[r2SCAN + a Boltzmann size-effect model] ε-Cu3Sn (Pmmn), (001) top surface, current along [100], single crystal with fully diffuse surfaces, with the a axis shorter than b (remark: not checked against measurements; its bulk resistivity comes from a calculation that missed its lab check): thin-film resistivity at 295 K and 5 nm thickness = 12.8 μΩ cm, thin-film resistivity at 295 K and 10 nm thickness = 9.30 μΩ cm, thin-film resistivity at 295 K and 20 nm thickness = 7.33 μΩ cm
[r2SCAN+rVV10] short-circuited Cu/PbZr0.5Ti0.5O3/Cu heterostructure (tetragonal P4mm film, all layers (001)-oriented), 17 cation planes thick, ending in (Zr,Ti)O2, ordered alloy, fcc Cu strained to fit the film, abrupt single-domain model, planes counted from the interface that the polarization points away from (remark: not checked against measurements): cation–anion polar displacement along the film normal in cation plane 13 = 0.33 angstrom, cation–anion polar displacement along the film normal in cation plane 14 = 0.43 angstrom, cation–anion polar displacement along the film normal in cation plane 15 = 0.33 angstrom, cation–anion polar displacement along the film normal in cation plane 16 = 0.39 angstrom, cation–anion polar displacement along the film normal in cation plane 17 = 0.34 angstrom
[TASK on r2SCAN geometries] In-substituted Si3Ge (P-4m2, 4.17% of the Si sublattice, dopant concentration 1.5×10²¹ cm⁻³), ordered alloy, periodic array of neutral dopants, site beside 2 Si and 2 Ge, at the undoped r2SCAN lattice, site symmetry mm2, no spin-orbit coupling (remark: not checked against measurements; another form is close in energy, and other methods may prefer it): number of free holes per dopant atom = 1
[r2SCAN ΔSCF on r2SCAN+rVV10 geometries] pristine (0001) facet of α-phase Al2O3, surface Al atom (bonded to 3 O, and to N of the adsorbate; 0.5 Å above the adsorbate-free surface's top heavy atom) beside intact adsorbed SiH2(NHtBu)2, adsorbed at a surface density of 0.73 × 10¹⁴ per cm² (remark: its lab check passed, but had no case like this; partly dissociated, with a bond stretched by over 18%; a bond of the surface opens): binding energy offset of the aluminum 2p3/2 photoemission peak from the substrate's own peak = -0.29 eV, initial-state Al 2p3/2 chemical shift referenced to the substrate signal = -0.51 eV, ΔBE_final(Al 2p3/2) vs. substrate peak = 0.22 eV
[rev-vdW-DF2] the reaction Mo(PhEt)* + O* → Mo* + cyclo[C(CH2CH3)(O)CHCHCHCHCH]* on Mo(110), PhEt: ethylbenzene (remark: this method puts whole depositions too far uphill): surface reaction energy ΔE, each adsorbate in its own cell = 1.83 eV
[DD-PBE0] single N-for-O substitution in an amorphous oxide with cation composition In:Ga:Zn = 2:1:1, O site originally coordinated by Ga (1.84 Å), Zn (1.86 Å) and In (2.14 Å) (remark: a learned potential made the glass; not checked against measurements, and a related check on crystals missed; a single hole may be bound too weakly; one site in one model; includes a lasting rearrangement of the glass): effective U of the defect = -0.78 eV
[HSE06+rVV10 on r2SCAN+rVV10 geometries] single In atom on freestanding 1T-PtS2 monolayer with two S vacancies at nearest sites on opposite faces, adsorption site, 46-atom periodic sheet: HOMO energy referenced to vacuum at the atom-bearing face = -5.97 eV, LUMO level, with the atom-side vacuum level as zero = -4.73 eV
[DD-PBE0] interstitial O in amorphous Ga-Zn oxide (Ga:Zn = 1:2), at a site where it rests at charge 0 as a peroxide ion, with O bonded to Zn at 1.92 Å, Zn at 2.08 Å, and O bonded to Ga at 1.88 Å, Zn at 2.03 Å, Fermi level at the conduction band minimum, against ½O2 (remark: a learned potential made the glass; not checked against measurements, and a related check on crystals missed; one site in one model; includes a lasting rearrangement of the glass): charged-state formation energy (q = -2) = -2.79 eV